First-principles data

| Formula | Case | Functional | Remark | Result |
|---|---|---|---|---|
| an isolated pair of neutral As and Ag atoms | lowest electronic state found, spin-unrestricted | scalar-relativistic ωB97M-V | unlike r2SCAN's | difference between the numbers of majority- and minority-spin electrons at 0.3 Å 2 |
| free pair of neutral manganese and ruthenium atoms | lowest-energy spin-unrestricted solution found | scalar-relativistic MP2 | unlike r2SCAN's | difference between the numbers of majority- and minority-spin electrons at 1.3 Å 1; difference between the numbers of majority- and minority-spin electrons at 1.6 Å 1 |
| an isolated pair of neutral Ba and Ir atoms | lowest electronic state found, spin-unrestricted | scalar-relativistic r²SCAN | - | difference between the numbers of majority- and minority-spin electrons at 1.6 Å 1; difference between the numbers of majority- and minority-spin electrons at 1.8 Å 1; difference between the numbers of majority- and minority-spin electrons at 2 Å 1; difference between the numbers of majority- and minority-spin electrons at 2.2 Å 1 |
| free pair of neutral rhodium and indium atoms | lowest-energy spin-unrestricted solution found | scalar-relativistic ωB97M-V | unlike r2SCAN's | difference between the numbers of majority- and minority-spin electrons at 0.4 Å 2 |
| an isolated pair of neutral Li and Ge atoms | lowest electronic state found, spin-unrestricted | scalar-relativistic r²SCAN | - | difference between the numbers of majority- and minority-spin electrons at 0.3 Å 1; difference between the numbers of majority- and minority-spin electrons at 0.35 Å 1; difference between the numbers of majority- and minority-spin electrons at 0.4 Å 1; difference between the numbers of majority- and minority-spin electrons at 0.45 Å 1; difference between the numbers of majority- and minority-spin electrons at 0.5 Å 1; difference between the numbers of majority- and minority-spin electrons at 0.6 Å 1 |
| free pair of neutral molybdenum and rhodium atoms | lowest-energy spin-unrestricted solution found | scalar-relativistic CCSD(T) | less sure, as one determinant describes the pair poorly; unlike r2SCAN's | difference between the numbers of majority- and minority-spin electrons at 1.8 Å 1 |
| free pair of neutral niobium and antimony atoms | lowest-energy spin-unrestricted solution found | scalar-relativistic Hartree-Fock | unlike r2SCAN's | difference between the numbers of majority- and minority-spin electrons at 0.35 Å 4; difference between the numbers of majority- and minority-spin electrons at 0.4 Å 4; difference between the numbers of majority- and minority-spin electrons at 0.45 Å 4; difference between the numbers of majority- and minority-spin electrons at 1.2 Å 2; difference between the numbers of majority- and minority-spin electrons at 1.4 Å 4; difference between the numbers of majority- and minority-spin electrons at 2 Å 4 |
| neutral As atom interacting with a second neutral As atom in vacuum | lowest-energy spin-unrestricted solution found | scalar-relativistic r²SCAN | - | difference between the numbers of majority- and minority-spin electrons at 2 Å 0.00 |